We ran optB88-vdW on TiO$_2$(B) ((010) biaxial strain, ε = +1.2%) and found that its harmonic average of the effective mass of holes over crystal directions is 4.059 m_0, its ΔE vs. the undeformed cell is 3.339 meV/atom and its average in-plane normal stress (+ tensile, − compressive) is 3.609 GPa. Measurements on unstrained TiO2 (anatase, I41/amd) find a hole mass of 0.8 m_e. We ran DFT-LDA on SnGeS2 [Pmn21] and found that its harmonic average of the effective mass of holes over crystal directions is 0.310 m_0. When WMoS$_4$ [Pm, monoclinic] ((001) biaxial strain, ε = +0.75%) is calculated with r²SCAN, the harmonic average of the effective mass of holes over crystal directions is 0.609 m_0. When Na$_4$TeO$_5$ [P-1, triclinic] (pressurized to 12 GPa) is calculated with GGA-PBE (remark: doubtful), the harmonic average of the effective mass of holes over crystal directions is 5.715 m_0.